Simulation summary

PBEsol predicts that MgZnO2 [Pmn21] has a ΔE relative to the Pmc21 configuration of 2.059 meV atom⁻¹. PET-OMAD-S (machine-learned potential) predicts that PbSnS2 [P-1] (remark: doubtful: it includes the strain energy of another functional's geometry) has a ΔE relative to the Pmc21 configuration of 2.890 meV atom⁻¹. rev-vdW-DF2 gives ordered Sn$_{0.5}$Ge$_{0.5}$Se [Pmn2$_1$, #31] (Pm order with 100% unlike pairs) a ΔE relative to the Pmc21 configuration of 1.675 meV atom⁻¹.